Simulation summary

DFT-HSE06 run on ScY2LuO6 (P3m1) finished: computed band gap = 5.36 eV
DFT-PBEsol run on Sc2CuO4 (P4/ncc) (remark: not the ground state) finished: net magnetic moment = 0.14 μB per atom
DFT-HSE06 run on β-molybdenum monoboride (Cmcm), (001) plane strained biaxially by +0.8% finished: density of states within about 0.2 eV of the Fermi level = 0.353 states/eV per atom, mean Fermi velocity = 7.304 10⁵ m/s, energy relative to the unstrained cell = 2.784 meV/atom, mean in-plane stress, positive in tension = 5.324 GPa
DFT-HSE06 run on Au2InSn (I-4m2) (remark: doubtful: it includes the strain energy of another functional's geometry) finished: formation energy = 0.01 eV per atom
DFT-r2SCAN run on orthorhombic ordered In0.8Ga0.2As0.2Sb0.8 (Imm2), external pressure of 6 GPa finished: volume = 29.4 Å³ per atom
DFT-HSE06 run on orthorhombic Ge3N2O3 (Cmcm) (remark: without LO-TO splitting) finished: highest zone-center phonon frequency = 916 cm⁻¹
MACE-MPA-0 (machine-learned potential) run on In4C3 (R-3m) finished: elastic constant C44 = 19.43 GPa, Poisson's ratio (Hill average) = 0.343, longitudinal speed of sound in a polycrystal = 3.595 km/s, transverse speed of sound in a polycrystal = 1.758 km/s, elastic Debye temperature = 227.2 K
DFT-r2SCAN run on Ca2IrCdC (P4/mmm) finished: volume = 20.5 Å³ per atom